First-principles data

formula	space group	method	result
AlFeHf	Imma	r2SCAN	number of 5d electrons per hafnium atom in filled states 3.1; normalized first moment of the occupied Hf 5d projected density of states about EF -2.05 eV; number of 3d electrons per iron atom in filled states 6.8; normalized first moment of the occupied Fe 3d projected density of states about EF -2.42 eV; number of 3p electrons per aluminum atom in filled states 2.5; normalized first moment of the occupied Al 3p projected density of states about EF -3.28 eV
NbSbSn	Fddd	r2SCAN	number of 4d electrons per niobium atom in filled states 4.5; normalized first moment of the occupied Nb 4d projected density of states about EF -2.57 eV; number of 5s electrons per tin atom in filled states 1.4; normalized first moment of the occupied Sn 5s projected density of states about EF -7.57 eV; number of 5p electrons per tin atom in filled states 2.5; normalized first moment of the occupied Sn 5p projected density of states about EF -3.25 eV
Sc4SnGeN	Cmcm	r2SCAN	number of 3d electrons per scandium atom in filled states 1.7; normalized first moment of the occupied Sc 3d projected density of states about EF -2.57 eV; number of 5s electrons per tin atom in filled states 1.4; normalized first moment of the occupied Sn 5s projected density of states about EF -8.02 eV; number of 5p electrons per tin atom in filled states 3.4; normalized first moment of the occupied Sn 5p projected density of states about EF -2.47 eV
BClF4Ra	Pmn21	r2SCAN	number of 2p electrons per boron atom in filled states 0.8; normalized first moment of the occupied B 2p projected density of states about the VBM -6.66 eV; number of 3p electrons per chlorine atom in filled states 5.8; normalized first moment of the occupied Cl 3p projected density of states about the VBM -0.81 eV; number of 2p electrons per fluorine atom in filled states 5.6; normalized first moment of the occupied F 2p projected density of states about the VBM -4.48 eV
rhombohedral perovskite CuLaO3	-	r2SCAN	number of 2p electrons per oxygen atom in filled states 4.9; normalized first moment of the occupied O 2p projected density of states about the VBM -2.76 eV
IrPd2Pt	P4mm	r2SCAN	number of 5d electrons per iridium atom in filled states 7.8; normalized first moment of the occupied Ir 5d projected density of states about EF -3.44 eV; number of 4d electrons per palladium atom in filled states 9.2; normalized first moment of the occupied Pd 4d projected density of states about EF -2.85 eV; number of 5d electrons per platinum atom in filled states 8.9; normalized first moment of the occupied Pt 5d projected density of states about EF -3.76 eV
Cu4In2TiZn	P4/mmm	r2SCAN	number of 3d electrons per titanium atom in filled states 3.0; normalized first moment of the occupied Ti 3d projected density of states about EF -1.62 eV; number of 3d electrons per copper atom in filled states 9.7; normalized first moment of the occupied Cu 3d projected density of states about EF -3.45 eV; number of 3d electrons per zinc atom in filled states 10; normalized first moment of the occupied Zn 3d projected density of states about EF -7.86 eV
RbAsH2	Pmmn	r2SCAN	number of 1s electrons per hydrogen atom in filled states 1.0; normalized first moment of the occupied H 1s projected density of states about the VBM -6.20 eV
MnTiO3	Pnma	r2SCAN+U	number of 3d electrons per manganese atom in filled states 5.2; normalized first moment of the occupied Mn 3d projected density of states about the VBM -2.18 eV; number of 3d electrons per titanium atom in filled states 1.9; normalized first moment of the occupied Ti 3d projected density of states about the VBM -4.17 eV; number of 2p electrons per oxygen atom in filled states 5.0; normalized first moment of the occupied O 2p projected density of states about the VBM -3.34 eV
Pd3Pt4V	I4/mmm	r2SCAN	number of 3d electrons per vanadium atom in filled states 3.7; normalized first moment of the occupied V 3d projected density of states about EF -2.53 eV; number of 4d electrons per palladium atom in filled states 9.2; normalized first moment of the occupied Pd 4d projected density of states about EF -2.95 eV; number of 5d electrons per platinum atom in filled states 8.9; normalized first moment of the occupied Pt 5d projected density of states about EF -3.45 eV
Cl6CsHgSc	P312	r2SCAN+rVV10	number of 5p electrons per cesium atom in filled states 6.0; normalized first moment of the occupied Cs 5p projected density of states about the VBM -6.10 eV; number of 5d electrons per mercury atom in filled states 10; normalized first moment of the occupied Hg 5d projected density of states about the VBM -4.95 eV; number of 3d electrons per scandium atom in filled states 1.5; number of 3p electrons per chlorine atom in filled states 5.6
BiCl6K2Li	P21/c	r2SCAN+rVV10	number of 3p electrons per potassium atom in filled states 6.0; normalized first moment of the occupied K 3p projected density of states about the VBM -11.54 eV; number of 6s electrons per bismuth atom in filled states 2.0; normalized first moment of the occupied Bi 6s projected density of states about the VBM -8.69 eV; number of 6p electrons per bismuth atom in filled states 1.8; number of 3p electrons per chlorine atom in filled states 5.6
AcBa2NpO6	P21/c	r2SCAN+U	number of 6d electrons per neptunium atom in filled states 1.6; normalized first moment of the occupied Np 6d projected density of states about the VBM -3.71 eV; number of 5f electrons per neptunium atom in filled states 3.6; normalized first moment of the occupied Np 5f projected density of states about the VBM -1.62 eV; number of 2p electrons per oxygen atom in filled states 4.8; normalized first moment of the occupied O 2p projected density of states about the VBM -2.76 eV
potassium hexachloromanganate(IV) (K2MnCl6)	Fm-3m	r2SCAN+U	number of 3p electrons per potassium atom in filled states 6.0; normalized first moment of the occupied K 3p projected density of states about the VBM -11.58 eV; number of 3d electrons per manganese atom in filled states 5.0; normalized first moment of the occupied Mn 3d projected density of states about the VBM -3.87 eV; number of 3p electrons per chlorine atom in filled states 5.5; normalized first moment of the occupied Cl 3p projected density of states about the VBM -1.60 eV
NaO6Si2Y	P21/c	r2SCAN	number of 4d electrons per yttrium atom in filled states 1.1; normalized first moment of the occupied Y 4d projected density of states about the VBM -2.39 eV; number of 3p electrons per silicon atom in filled states 0.9; normalized first moment of the occupied Si 3p projected density of states about the VBM -3.93 eV; number of 2p electrons per oxygen atom in filled states 5.1; normalized first moment of the occupied O 2p projected density of states about the VBM -2.11 eV
La2Pt4AuP3	P-4m2	r2SCAN	number of 5d electrons per lanthanum atom in filled states 2.1; normalized first moment of the occupied La 5d projected density of states about EF -3.27 eV; number of 4f electrons per lanthanum atom in filled states 0.2; normalized first moment of the occupied La 4f projected density of states about EF -2.28 eV; number of 5d electrons per platinum atom in filled states 8.8; normalized first moment of the occupied Pt 5d projected density of states about EF -3.85 eV
C18H20N2O4S2	P-1	r2SCAN+rVV10	number of 2p electrons per nitrogen atom in filled states 3.6; normalized first moment of the occupied N 2p projected density of states about the VBM -2.71 eV; number of 3p electrons per sulfur atom in filled states 1.7; normalized first moment of the occupied S 3p projected density of states about the VBM -6.52 eV
Mg8PtRh2	C2/m	r2SCAN	number of 4d electrons per rhodium atom in filled states 9.0; normalized first moment of the occupied Rh 4d projected density of states about EF -2.11 eV; number of 5d electrons per platinum atom in filled states 9.5; normalized first moment of the occupied Pt 5d projected density of states about EF -3.26 eV
LaIrPdP2	P4/nmm	r2SCAN	number of 5d electrons per lanthanum atom in filled states 2.2; normalized first moment of the occupied La 5d projected density of states about EF -3.15 eV; number of 4f electrons per lanthanum atom in filled states 0.2; normalized first moment of the occupied La 4f projected density of states about EF -2.11 eV; number of 5d electrons per iridium atom in filled states 7.9; normalized first moment of the occupied Ir 5d projected density of states about EF -3.71 eV
Au6InZn	P4/mmm	r2SCAN	number of 5d electrons per gold atom in filled states 9.7; normalized first moment of the occupied Au 5d projected density of states about EF -4.76 eV; number of 3d electrons per zinc atom in filled states 10; normalized first moment of the occupied Zn 3d projected density of states about EF -7.83 eV; number of 5s electrons per indium atom in filled states 1.4; normalized first moment of the occupied In 5s projected density of states about EF -6.18 eV
Ga5Rh3Y2	Ibam	r2SCAN	number of 4p electrons per gallium atom in filled states 2.1; normalized first moment of the occupied Ga 4p projected density of states about EF -3.11 eV
AuCa2CuSb2	Pm	r2SCAN	number of 3d electrons per copper atom in filled states 9.8; normalized first moment of the occupied Cu 3d projected density of states about EF -3.48 eV; number of 5d electrons per gold atom in filled states 9.8; normalized first moment of the occupied Au 5d projected density of states about EF -5.35 eV; number of 5s electrons per antimony atom in filled states 1.8; normalized first moment of the occupied Sb 5s projected density of states about EF -9.89 eV
Ga4La3Si4	C2/m	r2SCAN	number of 5d electrons per lanthanum atom in filled states 2.1; normalized first moment of the occupied La 5d projected density of states about EF -2.57 eV; number of 4f electrons per lanthanum atom in filled states 0.2; normalized first moment of the occupied La 4f projected density of states about EF -1.72 eV; number of 4s electrons per gallium atom in filled states 1.0; normalized first moment of the occupied Ga 4s projected density of states about EF -7.65 eV
Hf2InZn	I4/mmm	r2SCAN	number of 5p electrons per indium atom in filled states 2.7; normalized first moment of the occupied In 5p projected density of states about EF -2.83 eV